First-principles data

DFT (PBEsol) predicts that PbAl₂HfO₆ [P4/mmm] (at 6 GPa) has a calculated VBM–CBM gap of 2.11 eV.